Task: estimate the GAM result for Ba2 Cd2 Cu2 S5 in C2/m.
Answer: direction-averaged hole mass mh (harmonic mean) 0.676 mₑ